Simulation summary

We ran PET-OMat-S (machine-learned potential) on AuNi4Ti (space group F-43m) and found that its polycrystalline longitudinal elastic wave velocity v_l is 5.381 km/s, its isotropic aggregate V_S is 2.929 km/s and its Debye temperature from elastic constants is 418.5 K. We ran PET-MAD-S 1.6 (machine-learned potential) on Ag6BMg2 (space group Fm-3m) and found that its polycrystalline longitudinal elastic wave velocity v_l is 3.559 km/s, its isotropic aggregate V_S is 1.130 km/s and its Debye temperature from elastic constants is 149.8 K. We ran PET-OMat-S (machine-learned potential) on HfAuCu4 (space group F-43m) and found that its polycrystalline longitudinal elastic wave velocity v_l is 4.373 km/s, its isotropic aggregate V_S is 2.390 km/s and its Debye temperature from elastic constants is 330.2 K. When BrClPb3S2 (space group Cm) is calculated with PBEsol, the polycrystalline longitudinal elastic wave velocity v_l is 2.177 km/s, the isotropic aggregate V_S is 1.112 km/s and the Debye temperature from elastic constants is 117.5 K. When TaTi2W5 (space group C2/m) is calculated with r2SCAN, the polycrystalline longitudinal elastic wave velocity v_l is 4.700 km/s, the isotropic aggregate V_S is 2.195 km/s and the Debye temperature from elastic constants is 291.2 K. We ran PBEsol on Ag3La2Si (space group Pmm2) and found that its polycrystalline longitudinal elastic wave velocity v_l is 3.711 km/s, its isotropic aggregate V_S is 1.858 km/s and its Debye temperature from elastic constants is 218.2 K. When MgYInCu (space group F-43m) is calculated with PET-OMat-S (machine-learned potential), the polycrystalline longitudinal elastic wave velocity v_l is 4.069 km/s, the isotropic aggregate V_S is 2.071 km/s and the Debye temperature from elastic constants is 249.4 K. We ran PBEsol on Sr5Te3SSe (space group Cm) and found that its polycrystalline longitudinal elastic wave velocity v_l is 3.932 km/s, its isotropic aggregate V_S is 2.299 km/s and its Debye temperature from elastic constants is 237.2 K.